melt-quenched amorphous InGaZnO4 (quench rate 270 K/ps), mean spectrum of 8 random O atoms, defect-free, melt-quenched sample 3, broadened by 1 eV, energy scale aligned to the experimental peak of ZnO by r2SCAN with a full core hole (remark: not checked against measurements; a learned potential made the glass) -> O K-edge XAS cross section at the maximum of the sole peak 0.87 Mb